DFT results

| Formula | Symmetry | Method | Atomic volume [Å^3/atom] |
|---|---|---|---|
| K<sub>2</sub>MnZr<sub>2</sub>Se<sub>6</sub> | C2/m | r2SCAN+rVV10 | 27.4 |
| ZnIn6Ga3 | P21/c | r²SCAN | 23.2 |
| HgPtTeO<sub>6</sub> | P-31c | r²SCAN | 13.0 |
| Sr<sub>2</sub>YPd<sub>9</sub> | R-3m | r²SCAN | 18.9 |